V2Cr4Zn3C3 (C2/c) / DFT (r2SCAN) / n(V 3d) per atom summed over filled states: 3.9 / mean energy of the filled vanadium 3d states measured from the Fermi level: -2.63 eV / n(Cr 3d) per atom summed over filled states: 5.2 / mean energy of the filled chromium 3d states measured from the Fermi level: -2.63 eV / n(Zn 3d) per atom summed over filled states: 10 / mean energy of the filled zinc 3d states measured from the Fermi level: -7.28 eV
ZrCl3 (C2/m) / r2SCAN with spin–orbit coupling / valence-band spin-splitting energy: 0.00 meV / valence-band spin-splitting constant: 0.00 eV Å / CB spin splitting: 0.00 meV / SOC-induced spin-splitting parameter α (conduction band): 0.00 eV Å
Sc8Ag2Al intermetallic (C2/m) / DFT (r2SCAN) / volume: 22.1 Å^3/atom
HfCoZn11 intermetallic (C2/m) / DFT (r2SCAN) / Hf-5d N(EF) per eV per Hf atom: 0.94 / Co-3d N(EF) per eV per Co atom: 1.29 / Zn-3d N(EF) per eV per Zn atom: 0.009